- rock-salt NaF, -3% (111) biaxial strain: r2SCAN a-axis lattice constant 4.526 Å, calculated density 3.014 g/cm3, mean NN distance 2.263 Å, shortest bond length from F to its first coordination sphere 2.263 Å, longest F–neighbour distance in the first coordination sphere 2.263 Å, ε⊥ (normal to the (111) plane) 2.220 %; vs experiment: unstrained NaF (villiaumite, Fm-3m): density = 2.8 g/cm³; unstrained NaF (villiaumite, rock salt, Fm-3m): a = 4.634 Å (298 K, X-ray diffraction)
- rhombohedral In7NP3As3 (R3m, No. 160): r2SCAN a-axis lattice constant 4.153 Å, cell parameter along the c axis 71.35 Å, calculated density 5.309 g/cm3, mean NN distance 2.498 Å
- β-Cu2HgI4, uniaxially strained by -1.5% along [001]: HSE06 a-axis lattice constant 6.206 Å, cell parameter along the c axis 12.43 Å, calculated density 5.796 g/cm3, mean NN distance 2.671 Å, shortest bond length from I to its first coordination sphere 2.644 Å, longest I–neighbour distance in the first coordination sphere 2.829 Å; vs experiment: unstrained Cu2HgI4 (I-42m): density = 6.009 g/cm³; unstrained Cu2HgI4 (β, I-42m): a = 6.078, c = 12.254 Å
- MgCd3SSe3 (R3m): HSE06 a-axis lattice constant 4.266 Å, cell parameter along the c axis 41.78 Å, calculated density 4.771 g/cm3, mean NN distance 2.588 Å, shortest bond length from Mg to its first coordination sphere 2.578 Å, longest Mg–neighbour distance in the first coordination sphere 2.590 Å